[DFT (r2SCAN)] (100) AlCuBPN4 surface (I-4, tetragonal): surface energy σ = 2.41 J/m2
[DFT (r2SCAN)] (100) intermetallic ReCo8 surface (I4/mmm, tetragonal): surface energy σ = 2.63 J/m2